DFT results

* GaAl3P4 in P-43m, H on P's site, an ordered alloy: HSE06 distance from the H atom to its nearest neighbour, Al (charge -2) 1.70 Å, displacement of the H atom from the lattice site (charge -2) 1.70 Å